{"formula": "Cl–Si(100)(2×1) with one Si–Cl bond per dimer atom", "case": "I atom (in I3Ti; bonded to Ti; one of 3 alike) of reacted TiI4 (split into ClI3Ti (with Cl from the slab, with no bond to the surface) and I (on Si)), coverage 0.85 per nm²", "xc": "r²SCAN+rVV10", "remark": "other products may be lower", "bonded I–Ti distance [Å]": 2.54, "z − z(top heavy atom of the adsorbate-free surface) [Å]": 6.4}
{"formula": "the gas-phase insertion NbF5 + GeH2 → Nb(GeH2F)F4", "xc": "PW6B95-D3(BJ)//ωB97X-D3(BJ)", "remark": "the same calculation in ωB97M-V missed its lab check on transition metals' reaction enthalpies; the bond is only partly broken in the product", "H(products) − H(reactants) at 298 K [kJ mol⁻¹]": -90.7}
{"formula": "amorphous InGaZnO_x (In/Ga/Zn molar ratio 3/1/1)", "case": "H atom (of a hydroxyl; nearest O at 0.984 and 1.72 Å; its O has In at 2.12 Å (which has 6 O), In at 2.28 Å (5 O)) at interstitial H (charge -1; as a hydroxyl; nearest metals Ga at 2.4 Å, In at 2.5 Å, In at 2.6 Å, Ga at 2.9 Å and In at 3.1 Å)", "xc": "r2SCAN meta-GGA", "remark": "such values missed their lab check, which had only other elements; a learned potential made the glass; it may ionize in a larger cell; metals trap two of the electrons, and in HSE06 such forms are almost never as stable as charge +1; includes a lasting rearrangement of the glass", "²H quadrupolar coupling constant (C_Q) [MHz]": 0.230, "EFG asymmetry parameter η": 0.11}
{"formula": "aqueous cleavage of the Si-C bond of SiF3-CH=CH2 (a cluster model of a low-k film, as made or after a plasma) by acid hydrolysis with H3O⁺", "case": "3 further explicit waters, etchant at 1 mol/L, associative path", "xc": "PBE0-D3(BJ)/SMD//B3LYP-D4", "remark": "this method missed its lab check; probably too high, as the hydronium must stay beside the bond", "maximum Gibbs energy rise from the reactants or any minimum to a later transition state at 25 °C [kJ mol⁻¹]": 140.3, "log10(k_Eyring/s⁻¹) per bond at 25 °C with 1 mol/L etchant": -11.8}
{"formula": "trigonal intermetallic Ni2Al3", "sg": "P-3m1", "case": "I bound to the Al vacancy, the lowest of the inequivalent Al sites, I next to 5 Ni and 6 Al, including the vacancy's formation, I taken from HI with release of H2, removed Al referred to the pure element", "xc": "r2SCAN meta-GGA", "remark": "not checked against measurements", "energy of solution ΔE_sol (ZPE not included) [eV]": 3.52, "dissolution energy including zero-point vibrational energy [eV]": 3.54}
{"formula": "gas-phase dissociative electron attachment e⁻ + MoCl3(NCMe)2 → MoCl2(NCMe)2⁻ (rearranged) + Cl", "case": "NCMe: acetonitrile", "xc": "PBE0-D3(BJ)//ωB97X-D3(BJ)", "remark": "not checked against measurements", "thermochemical threshold at 0 K [eV]": 1.51}
{"formula": "cubic zirconium mononitride", "sg": "Fm-3m", "case": "under a constant hydrostatic pressure of 4 GPa, in shear on (110) along [1-10], other stresses relaxed, stress and strain counted from the hydrostatic state", "xc": "r2SCAN meta-GGA", "remark": "past the first instability in r2SCAN", "minimum eigenvalue of the acoustic tensor at 14% shear strain [GPa]": 58.7, "minimum eigenvalue of the acoustic tensor at 17.5% shear strain [GPa]": 17.8}
{"formula": "MoCl5 adsorbed on Si-terminated Mo3Si(110) precovered with 7.4 Cl per nm²", "case": "1.35 nm² cell", "xc": "rev-vdW-DF2", "remark": "this method missed its lab check on clean surfaces; the layer rearranges into a higher form than its reference, and a lower one may exist; it may split as it lands; it binds differently on the clean surface", "change in adsorbate binding energy from the clean surface (positive = weakened, negative = strengthened) [eV]": 2.84}